First-principles data

atomic P on the Cu(100) surface, 1.7 P atoms/nm², most stable site by rev-vdW-DF2 -> height of P relative to the top atomic plane of the clean surface 1.36 Å, r(P–nearest Cu) 2.26 Å, Bader effective charge of P -0.30 e